Calculated properties

GGA-PBE predicts that In2AlAs3 (space group P3m1) (remark: doubtful) has a GH of 24.80 GPa, a Young's modulus (Voigt–Reuss–Hill average) of 63.77 GPa, a stiffness matrix element C11 of 86.18 GPa, a stiffness matrix element C12 of 41.01 GPa, a stiffness matrix element C13 of 24.09 GPa and a stiffness matrix element C33 of 95.19 GPa.